First-principles data

compound	space group	system	functional	remark	zero phonon line (hole capture at charge -1) [eV]	relaxation energy (hole capture at charge -1) [eV]	mean phonon energy (hole capture at charge -1) [meV]	classical barrier to nonradiative capture (hole capture at charge -1) [eV]	emission peak if radiative (hole capture at charge -1) [eV]	emission width at 300 K (hole capture at charge -1) [eV]
ordered Ga0.5Al0.5Sb	P-4m2	iridium at the gallium position, chemically ordered alloy	HSE06	a lower state may be missing	0.70	0.18	18	0.39	0.53	0.23